Within HISS, SnPb₃SeS₃ in Cm (remark: doubtful: the cells may differ in a second way, such as a distortion that only some of them made, so their differences needn't come from the stated change) is found to have a computed E_gap of 0.83 eV.